Calculated properties

bare Si(111), with adatoms and rest atoms (2×2), surface Si atom (bonded to 3 Si, and to C of the adsorbate; 1.0 Å below the adsorbate-free surface's top heavy atom) beside intact adsorbed acetylacetone (enol), adsorbed at a surface density of 0.65 × 10¹⁴ per cm² by r2SCAN+rVV10 (remark: the real surface's full reconstruction is left out; at best metastable, as a reacted form is lower) -> d_min(Si–Si) 2.34 Å, Si-Si bond length (max) 2.37 Å, bond length between surface Si and adsorbate C 2.02 Å